CoPt3 (Pm-3m, #221) / PBEsol+DMFT / maximum long-time d-shell magnetic moment in the paramagnetic phase 1.677 Bohr magnetons / highest instantaneous on-site magnetic moment of the d electrons 1.952 Bohr magnetons
CrMoF6 (R-3, #148) / PBEsol+DMFT / maximum long-time d-shell magnetic moment in the paramagnetic phase 2.938 Bohr magnetons / highest instantaneous on-site magnetic moment of the d electrons 3.010 Bohr magnetons
MnAuO3 (P21/m, #11) / PBEsol+DMFT (remark: not the ground state) / maximum long-time d-shell magnetic moment in the paramagnetic phase 3.865 Bohr magnetons / highest instantaneous on-site magnetic moment of the d electrons 3.950 Bohr magnetons
FeCo2Ni (R3m) / PBEsol+DMFT / maximum long-time d-shell magnetic moment in the paramagnetic phase 1.555 Bohr magnetons / highest instantaneous on-site magnetic moment of the d electrons 2.280 Bohr magnetons
PdNiCuSn (Pmmm, #47) / PBEsol+DMFT / maximum long-time d-shell magnetic moment in the paramagnetic phase 0.077 Bohr magnetons / highest instantaneous on-site magnetic moment of the d electrons 0.966 Bohr magnetons
Na2ScCrO4 (P2/m, #10), Sn_Cr center, 1 in 4 / PBEsol+DMFT / maximum long-time d-shell magnetic moment in the paramagnetic phase 2.929 Bohr magnetons / highest instantaneous on-site magnetic moment of the d electrons 3.060 Bohr magnetons
CoPdAs6 (C2/m, #12) / PBEsol+DMFT / maximum long-time d-shell magnetic moment in the paramagnetic phase 0.150 Bohr magnetons / highest instantaneous on-site magnetic moment of the d electrons 1.341 Bohr magnetons / mass enhancement factor 1.101
Ti2Au3 (P4/nmm, #129) / PBEsol+DMFT / maximum long-time d-shell magnetic moment in the paramagnetic phase 0.402 Bohr magnetons / highest instantaneous on-site magnetic moment of the d electrons 1.683 Bohr magnetons / mass enhancement factor 1.351
Ir2CoPt (R3m) / PBEsol+DMFT / maximum long-time d-shell magnetic moment in the paramagnetic phase 0.807 Bohr magnetons / highest instantaneous on-site magnetic moment of the d electrons 1.632 Bohr magnetons / mass enhancement factor 1.650
Cu2InFeSe4 (I-42m, #121) / PBEsol+DMFT / maximum long-time d-shell magnetic moment in the paramagnetic phase 3.188 Bohr magnetons / highest instantaneous on-site magnetic moment of the d electrons 3.287 Bohr magnetons
Hf3VC2As2 (P3m1, #156), Vac_Hf⁰ center (site 1 of 3), 32-atom cell / PBEsol+DMFT / maximum long-time d-shell magnetic moment in the paramagnetic phase 0.423 Bohr magnetons / highest instantaneous on-site magnetic moment of the d electrons 1.833 Bohr magnetons
V3MnIr4 (Cmmm, #65), Ag_Ir center (site 2 of 2), 1 in 16 / PBEsol+DMFT / maximum long-time d-shell magnetic moment in the paramagnetic phase 2.349 Bohr magnetons / highest instantaneous on-site magnetic moment of the d electrons 2.948 Bohr magnetons